First-principles data

| crystal | case | theory | remark | result |
|---|---|---|---|---|
| α-cristobalite SiO2(101) with 4.9 single silanols per nm² | reaction O-H* + SiMe3(NMe2) + MeNH2 → O-SiMe3* + HNMe2 + MeNH2 (first ligand exchange), 1.63 nm² cell | ωB97M-V//r2SCAN+rVV10 | r2SCAN+rVV10 missed its lab check on barriers; a higher saddle may lie on the way; a lower path may exist | forward reaction barrier from the adsorbed state 1.13 eV; TS energy vs. separated reactants -0.59 eV; reverse reaction barrier relative to the adsorbed product state 0.92 eV |
| otherwise adsorbate-free Si(001)-2×1 at +1.5% in-plane strain | reaction Cl* + H* → HCl(g) (recombinative desorption) at neighbouring atoms of two dimers in one row (Si-Cl and Si-H), surface supercell of 2.44 nm² | rev-vdW-DF2//r2SCAN+rVV10 | r2SCAN+rVV10 missed its lab check on barriers; no saddle was found | barrier height 2.42 eV |
| amorphous Si3N4, surface groups: 4.3 NH2/nm² + 4.3 NH/nm² | reaction EtOH → OEt* + H* (by O-H scission, opening one of the surface's Si-N bonds; EtOH = ethanol), supercell area of 1.16 nm² | optB88-vdW//r2SCAN+rVV10 | r2SCAN+rVV10 missed its lab check on barriers; its edge-sharing tetrahedra may be unusually reactive; one patch of a glass that a learned potential made; the slab has a lower form | transition-state energy relative to the adsorbed state 1.26 eV; apparent activation energy relative to the separated reactants 0.36 eV |
| TiN (100), bare | reaction [C5H9O2]* + Ru(tmm)(CO)3 → [C5H9O2]Ru(tmm)(CO)2* + CO (Ru(tmm)(CO)3 = tricarbonyl(trimethylenemethane)ruthenium) at a full inhibitor layer of pivalic acid (bound by tBuCOOH → C5H9O2* + ½ H2; 3.9 per nm²), supercell area of 1.78 nm² | rev-vdW-DF2//r2SCAN+rVV10 | not checked against measurements; from a constrained structure, not a true saddle; its electronic state is in doubt; the reference layer relaxed to a lower form | transition-state energy relative to the adsorbed state 9.28 eV |
| Ru (0001), bare | reaction Si(OH)(OtBu)3 → C12H27O4Si* + H* (by O-H scission; Si(OH)(OtBu)3 = tris(tert-butoxy)(hydroxy)silane), supercell area of 1.01 nm² | optB88-vdW//r2SCAN+rVV10 | r2SCAN+rVV10 missed its lab check on barriers; crowded by its periodic images | transition-state energy relative to the adsorbed state 0.61 eV; apparent activation energy relative to the separated reactants -1.09 eV |
| amorphous Ta2O5 surface with an OH density of 4.7 nm⁻² | reaction RuCp2 → Ru(C5H5)* + C5H5* (RuCp2 = bis(cyclopentadienyl)ruthenium), supercell area of 1.27 nm² | optB88-vdW//r2SCAN+rVV10 | r2SCAN+rVV10 missed its lab check on barriers; one patch of a glass that a learned potential made; the saddle may be that of another motion; the slab has a lower form | transition-state energy relative to the adsorbed state 2.40 eV; apparent activation energy relative to the separated reactants 1.19 eV |
| m-HfO2(-111) surface with mixed hydroxylation, 2.3 bridging and 2.3 terminal OH per nm² | reaction O-H* + Hf(MeCp)2Me(OMe) → O-Hf(MeCp)2(OMe)* + CH4 (first ligand exchange), surface supercell of 1.31 nm² | rev-vdW-DF2//r2SCAN+rVV10 | r2SCAN+rVV10 missed its lab check on barriers; a higher saddle may lie on the way; other bonds change too | forward reaction barrier from the adsorbed state 0.65 eV; TS energy vs. separated reactants -0.45 eV; reverse reaction barrier relative to the adsorbed product state 2.14 eV; ΔE‡_overall, largest rise from any state to a subsequent one, desorption step included 0.65 eV |
| Mo (110), bare | reaction [CH3S]* + MoCl5 → Cl* + [CH3S]MoCl4 at a full inhibitor layer of methanethiol (bound by MeSH → CH3S* + ½ H2; 7.8 per nm²), supercell area of 1.54 nm² | rev-vdW-DF2//r2SCAN+rVV10 | not checked against measurements; from a constrained structure, not a true saddle; the adsorbed precursor is ionized, so this holds only at about one per cell | transition-state energy relative to the adsorbed state 1.92 eV |
| (0001) surface of Al0.25Ga0.75N, hydrogen-terminated away from the reaction site | reaction CH3* + H* → CH4(g) (recombinative desorption) at two neighbouring top atoms (Ga-CH3 and Ga-H), H on 3 of every 4 surface atoms, 1.04 nm² slab cell | RPBE//r2SCAN+rVV10 | r2SCAN+rVV10 missed its lab check on barriers; one random arrangement of the alloy | barrier height 2.33 eV; reverse reaction barrier relative to the adsorbed product state 0.66 eV |
| amorphous Al2O3 surface with an OH density of 7.2 nm⁻² | reaction O-H* + MoCl5 → O-MoCl4* + HCl at a full inhibitor layer of aniline (bound by aniline + OH* → C6H6N* + H2O; 4.5 per nm²), supercell area of 1.11 nm² | HSE06-D3(BJ)//r2SCAN+rVV10 | not checked against measurements; from a constrained structure, not a true saddle; its electronic state is in doubt; one patch of a glass that a learned potential made; the slab has a lower form | transition-state energy relative to the adsorbed state 3.77 eV |
| AlN(0001) 2×2 (N adatoms, H-covered) | reaction Ga(CH3)3(g) + H* → Ga(CH3)2* + CH4(g) (exchange with a surface group; the molecule's C atom bonds to the surface group's H atom, and the rest of the molecule stays on the surface) at a surface N adatom, surface supercell of 1.00 nm² | rev-vdW-DF2//r2SCAN+rVV10 | not checked against measurements; a higher saddle may lie on the way | forward reaction barrier from the adsorbed state 1.48 eV; TS energy vs. separated reactants 0.59 eV; reverse reaction barrier relative to the adsorbed product state 1.69 eV |
| H-terminated Ge(001)-(2×1) under −1.5% in-plane strain | reaction H* + H* → H2(g) (recombinative desorption) at the two atoms of one dimer (Ge-H and Ge-H), surface supercell of 2.48 nm² | HSE06-D3(BJ)//r2SCAN+rVV10 with a ωB97M-V cluster correction | r2SCAN+rVV10 missed its lab check on barriers | barrier height 2.57 eV; reverse reaction barrier relative to the adsorbed product state 1.17 eV |
| borosilicate glass (BSG) with 4 B atoms per 15 Si atoms (Si30B8O72 cell) | reaction B-O + H2O → B-OH + H-O of one molecule with one B-O bond, for the bond with the lowest-energy transition state found | rev-vdW-DF2 on r2SCAN+rVV10 geometries | barely checked against measurements; the glass is a bond-switching model; probably about 0.2 eV too low, to judge by coupled cluster on molecules | reaction barrier measured from the molecule's most stable state beside the bond 0.77 eV |
| Cl-covered Si(001)-2×1 | reaction SiH4(g) + Cl* → SiH3* + HCl(g) (exchange with a surface group; the two bonds swap partners) at a surface Ge atom next to Ge, surface supercell of 2.36 nm² | HSE06-D3(BJ)//r2SCAN+rVV10 | not checked against measurements; other bonds change too | forward reaction barrier from the adsorbed state 1.57 eV; TS energy vs. separated reactants 1.39 eV; reverse reaction barrier relative to the adsorbed product state 1.20 eV |
| Rh(111) with a terrace Br coverage of 1.0 nm⁻² | etch step *Rh + *Br → RhBr(g) (the Rh is an adatom, and takes Br from the terrace), cell area 0.99 nm² | r2SCAN+rVV10 | not checked against measurements; r2SCAN+rVV10's magnetism here may be an artefact | activation energy referenced to the starting configuration of the path 0.19 eV; activation energy of the reverse reaction, measured from the adsorbed products 0.15 eV |
| a-SiCN:H with 39 at.% H (modeled as Si36N22C28H54) | reaction Si-CH3 + HBr → Si-Br + CH4 of one molecule with one Si-CH3 bond, for the bond with the lowest-energy transition state found | PBE0-D3(BJ) on r2SCAN+rVV10 geometries | barely checked against measurements; the glass is a bond-switching model; probably about 0.2 eV too low, to judge by coupled cluster on molecules; a higher saddle may lie on the way | reaction barrier measured from the molecule's most stable state beside the bond 0.77 eV |
| disordered RuO2 on Ru(0001) with an OH density of 3.8 nm⁻² (ruthenium native-oxide model) | reaction BuSH → SBu* + H* (by S-H scission; BuSH = butanethiol), supercell area of 1.57 nm² | RPBE//r2SCAN+rVV10 | r2SCAN+rVV10 missed its lab check on barriers; its electronic state is in doubt; one patch of a glass that a learned potential made | transition-state energy relative to the adsorbed state 0.25 eV; apparent activation energy relative to the separated reactants 0.30 eV |
| amorphous TiO2 with 4.1 OH per nm² | reaction O-H* + RuCpEt(CO)2 → O-Ru(C5H5)(CO)2* + C2H6 (RuCpEt(CO)2 = dicarbonyl(cyclopentadienyl)(ethyl)ruthenium), 1.46 nm² cell | optB88-vdW//r2SCAN+rVV10 | r2SCAN+rVV10 missed its lab check on barriers; one patch of a glass that a learned potential made | transition-state energy relative to the adsorbed state 1.07 eV; apparent activation energy relative to the separated reactants -0.09 eV |
| otherwise clean silicon(001)-2×1 with one gallium atom bonded to the first atom as its dimer partner | reaction H* + H* → H2(g) (recombinative desorption) at neighbouring atoms of two dimers in one row (Si-H and Si-H), surface supercell of 2.36 nm² | HSE06-D3(BJ)//r2SCAN+rVV10 | r2SCAN+rVV10 missed its lab check on barriers; a bare dimer is flat rather than buckled in some state | barrier height 2.22 eV; reverse reaction barrier relative to the adsorbed product state 0.09 eV |
| hydroxylated monoclinic ZrO2(-111), with 4.5 bridging OH per nm² | reaction O-H* + InMe3 → O-InMe2* + CH4 (first ligand exchange), simulation cell of area 1.33 nm² | HSE06-D3(BJ)//r2SCAN+rVV10 | r2SCAN+rVV10 missed its lab check on barriers | barrier height ΔE‡ referenced to the adsorbed reactant state 0.87 eV; energy of the transition state with respect to the infinitely separated reactants -0.65 eV; reverse barrier height measured from the adsorbed product state 1.79 eV; effective activation barrier E_eff (maximum height of any state above any preceding state, desorption included) 0.87 eV |
| fluorinated β-Ga2O3(010) with 11.6 F/nm² | ligand transfer F* + Al(C2H5)3 → C2H5* + AlF(C2H5)2, which hands C2H5 to a top Ga atom (originally bonded to 3 F and 2 O), cell area 1.37 nm² | rev-vdW-DF2//r2SCAN+rVV10 | r2SCAN+rVV10 missed its lab check on barriers; a ligand has nearly transferred in the adsorbed state; the saddle may be that of another motion; the surface is metastable, as it has a lower form | intrinsic barrier from the adsorbed state 0.17 eV |
| Cu(100) with a terrace Cl coverage of 5.9 nm⁻² | etch step *CuCl + *Cl → CuCl2(g) (the Cu is an adatom, and takes Cl from the terrace), cell area 1.01 nm² | rev-vdW-DF2//r2SCAN+rVV10 | not checked against measurements | activation energy barrier 0.05 eV; activation energy of the reverse reaction, measured from the adsorbed products 0.36 eV |